Calculated properties

compound, space group, functional, DOS near E_F (about ±0.4 eV) [states/eV per atom]
Sn4SbAs2, I-42m, HSE12, 0.261